formula	symmetry	method	result
Mg6PtAg2	#164	DFT-r2SCAN	plasma frequency 6.91 eV; root mean square (RMS) electron velocity on the Fermi surface 10.7 ×10⁵ m/s; ρλ 11.3 ×10⁻¹⁶ Ω m²; lowest free-carrier plasma energy 6.57 eV; highest plasma frequency ω_p in any direction 7.08 eV; product of resistivity and electron mean free path along the most favourable axis 11.0 ×10⁻¹⁶ Ω m²
Y6AuSe2S3	#12	DFT-r2SCAN	plasma frequency 2.37 eV; root mean square (RMS) electron velocity on the Fermi surface 3.60 ×10⁵ m/s; ρλ 34.2 ×10⁻¹⁶ Ω m²; lowest free-carrier plasma energy 2.05 eV; highest plasma frequency ω_p in any direction 2.59 eV; product of resistivity and electron mean free path along the most favourable axis 28.1 ×10⁻¹⁶ Ω m²
CaAgGa2	#62	DFT-r2SCAN	plasma frequency 3.88 eV; root mean square (RMS) electron velocity on the Fermi surface 5.84 ×10⁵ m/s; ρλ 20.3 ×10⁻¹⁶ Ω m²; lowest free-carrier plasma energy 3.07 eV; highest plasma frequency ω_p in any direction 5.01 eV; product of resistivity and electron mean free path along the most favourable axis 12.0 ×10⁻¹⁶ Ω m²
W5NiIr4	#123	DFT-r2SCAN	plasma frequency 6.11 eV; root mean square (RMS) electron velocity on the Fermi surface 6.25 ×10⁵ m/s; ρλ 9.26 ×10⁻¹⁶ Ω m²; lowest free-carrier plasma energy 4.20 eV; highest plasma frequency ω_p in any direction 6.86 eV; product of resistivity and electron mean free path along the most favourable axis 7.37 ×10⁻¹⁶ Ω m²
LaYAs2	#166	r2SCAN+rVV10	plasma frequency 1.05 eV; root mean square (RMS) electron velocity on the Fermi surface 4.27 ×10⁵ m/s; ρλ 198 ×10⁻¹⁶ Ω m²; lowest free-carrier plasma energy 1.05 eV; highest plasma frequency ω_p in any direction 1.06 eV; product of resistivity and electron mean free path along the most favourable axis 197 ×10⁻¹⁶ Ω m²
Ti3NbV8	R3m	DFT-r2SCAN	plasma frequency 2.47 eV; root mean square (RMS) electron velocity on the Fermi surface 1.43 ×10⁵ m/s; ρλ 13.5 ×10⁻¹⁶ Ω m²; lowest free-carrier plasma energy 2.22 eV; highest plasma frequency ω_p in any direction 2.58 eV; product of resistivity and electron mean free path along the most favourable axis 12.5 ×10⁻¹⁶ Ω m²
LaRh3Sb2	#12	DFT-r2SCAN	plasma frequency 2.07 eV; root mean square (RMS) electron velocity on the Fermi surface 3.34 ×10⁵ m/s; ρλ 41.6 ×10⁻¹⁶ Ω m²; lowest free-carrier plasma energy 1.33 eV; highest plasma frequency ω_p in any direction 2.46 eV; product of resistivity and electron mean free path along the most favourable axis 32.4 ×10⁻¹⁶ Ω m²
CuIn5	#123	DFT-r2SCAN	plasma frequency 9.01 eV; root mean square (RMS) electron velocity on the Fermi surface 13.2 ×10⁵ m/s; ρλ 8.54 ×10⁻¹⁶ Ω m²; lowest free-carrier plasma energy 8.91 eV; highest plasma frequency ω_p in any direction 9.06 eV; product of resistivity and electron mean free path along the most favourable axis 8.42 ×10⁻¹⁶ Ω m²
Ir5In7	#107	DFT-r2SCAN	plasma frequency 2.99 eV; root mean square (RMS) electron velocity on the Fermi surface 3.36 ×10⁵ m/s; ρλ 19.6 ×10⁻¹⁶ Ω m²; lowest free-carrier plasma energy 1.90 eV; highest plasma frequency ω_p in any direction 3.40 eV; product of resistivity and electron mean free path along the most favourable axis 15.6 ×10⁻¹⁶ Ω m²
Zr2Ni3Si5	#72	DFT-r2SCAN	plasma frequency 2.47 eV; root mean square (RMS) electron velocity on the Fermi surface 3.82 ×10⁵ m/s; ρλ 33.0 ×10⁻¹⁶ Ω m²; lowest free-carrier plasma energy 2.38 eV; highest plasma frequency ω_p in any direction 2.53 eV; product of resistivity and electron mean free path along the most favourable axis 30.8 ×10⁻¹⁶ Ω m²
Ti2PtAuAl2	P-6m2	DFT-r2SCAN	plasma frequency 3.85 eV; root mean square (RMS) electron velocity on the Fermi surface 4.58 ×10⁵ m/s; ρλ 16.1 ×10⁻¹⁶ Ω m²; lowest free-carrier plasma energy 3.36 eV; highest plasma frequency ω_p in any direction 4.68 eV; product of resistivity and electron mean free path along the most favourable axis 11.3 ×10⁻¹⁶ Ω m²
MnAuTe2	R-3m	r2SCAN+rVV10	plasma frequency 2.90 eV; root mean square (RMS) electron velocity on the Fermi surface 6.19 ×10⁵ m/s; ρλ 36.9 ×10⁻¹⁶ Ω m²; lowest free-carrier plasma energy 0.38 eV; highest plasma frequency ω_p in any direction 3.54 eV; product of resistivity and electron mean free path along the most favourable axis 24.8 ×10⁻¹⁶ Ω m²
V2CrPd6	Fmmm	DFT-r2SCAN	plasma frequency 3.34 eV; root mean square (RMS) electron velocity on the Fermi surface 3.20 ×10⁵ m/s; ρλ 16.5 ×10⁻¹⁶ Ω m²; lowest free-carrier plasma energy 1.87 eV; highest plasma frequency ω_p in any direction 4.06 eV; product of resistivity and electron mean free path along the most favourable axis 11.6 ×10⁻¹⁶ Ω m²
Ba3Au3O	#12	DFT-r2SCAN	plasma frequency 2.00 eV; root mean square (RMS) electron velocity on the Fermi surface 2.70 ×10⁵ m/s; ρλ 35.3 ×10⁻¹⁶ Ω m²; lowest free-carrier plasma energy 1.55 eV; highest plasma frequency ω_p in any direction 2.56 eV; product of resistivity and electron mean free path along the most favourable axis 22.9 ×10⁻¹⁶ Ω m²
Ba3ScTa2O9	#164	DFT-r2SCAN	plasma frequency 2.93 eV; root mean square (RMS) electron velocity on the Fermi surface 4.67 ×10⁵ m/s; ρλ 26.8 ×10⁻¹⁶ Ω m²; lowest free-carrier plasma energy 2.88 eV; highest plasma frequency ω_p in any direction 2.95 eV; product of resistivity and electron mean free path along the most favourable axis 26.6 ×10⁻¹⁶ Ω m²
Zr2Co3Cu	#194	DFT-r2SCAN	plasma frequency 2.98 eV; root mean square (RMS) electron velocity on the Fermi surface 2.10 ×10⁵ m/s; ρλ 13.6 ×10⁻¹⁶ Ω m²; lowest free-carrier plasma energy 2.35 eV; highest plasma frequency ω_p in any direction 3.26 eV; product of resistivity and electron mean free path along the most favourable axis 11.8 ×10⁻¹⁶ Ω m²
Zr2Au3Al	#69	DFT-r2SCAN	plasma frequency 4.63 eV; root mean square (RMS) electron velocity on the Fermi surface 5.38 ×10⁵ m/s; ρλ 12.9 ×10⁻¹⁶ Ω m²; lowest free-carrier plasma energy 2.76 eV; highest plasma frequency ω_p in any direction 6.96 eV; product of resistivity and electron mean free path along the most favourable axis 6.01 ×10⁻¹⁶ Ω m²
MnFePt3	C2/c	DFT-r2SCAN	plasma frequency 3.14 eV; root mean square (RMS) electron velocity on the Fermi surface 3.27 ×10⁵ m/s; ρλ 18.1 ×10⁻¹⁶ Ω m²; lowest free-carrier plasma energy 2.88 eV; highest plasma frequency ω_p in any direction 3.49 eV; product of resistivity and electron mean free path along the most favourable axis 16.8 ×10⁻¹⁶ Ω m²
Au2Bi2Sb	#166	r2SCAN+rVV10	plasma frequency 8.19 eV; root mean square (RMS) electron velocity on the Fermi surface 11.2 ×10⁵ m/s; ρλ 8.69 ×10⁻¹⁶ Ω m²; lowest free-carrier plasma energy 7.88 eV; highest plasma frequency ω_p in any direction 8.78 eV; product of resistivity and electron mean free path along the most favourable axis 8.03 ×10⁻¹⁶ Ω m²
BaMg2NiZn	#123	DFT-r2SCAN	plasma frequency 3.23 eV; root mean square (RMS) electron velocity on the Fermi surface 4.44 ×10⁵ m/s; ρλ 22.9 ×10⁻¹⁶ Ω m²; lowest free-carrier plasma energy 3.01 eV; highest plasma frequency ω_p in any direction 3.64 eV; product of resistivity and electron mean free path along the most favourable axis 18.7 ×10⁻¹⁶ Ω m²
TiRhIrZn	#216	DFT-r2SCAN	plasma frequency 2.20 eV; root mean square (RMS) electron velocity on the Fermi surface 5.43 ×10⁵ m/s; ρλ 56.9 ×10⁻¹⁶ Ω m²
Cu3RuS4	#121	DFT-r2SCAN	plasma frequency 1.99 eV; root mean square (RMS) electron velocity on the Fermi surface 2.67 ×10⁵ m/s; ρλ 35.4 ×10⁻¹⁶ Ω m²; lowest free-carrier plasma energy 1.40 eV; highest plasma frequency ω_p in any direction 2.23 eV; product of resistivity and electron mean free path along the most favourable axis 28.5 ×10⁻¹⁶ Ω m²
Ca2CuZn	#123	DFT-r2SCAN	plasma frequency 6.04 eV; root mean square (RMS) electron velocity on the Fermi surface 6.72 ×10⁵ m/s; ρλ 9.94 ×10⁻¹⁶ Ω m²; lowest free-carrier plasma energy 5.82 eV; highest plasma frequency ω_p in any direction 6.15 eV; product of resistivity and electron mean free path along the most favourable axis 9.87 ×10⁻¹⁶ Ω m²
RhPt2Zn5	#139	DFT-r2SCAN	plasma frequency 5.79 eV; root mean square (RMS) electron velocity on the Fermi surface 8.55 ×10⁵ m/s; ρλ 13.1 ×10⁻¹⁶ Ω m²; lowest free-carrier plasma energy 5.59 eV; highest plasma frequency ω_p in any direction 5.89 eV; product of resistivity and electron mean free path along the most favourable axis 12.9 ×10⁻¹⁶ Ω m²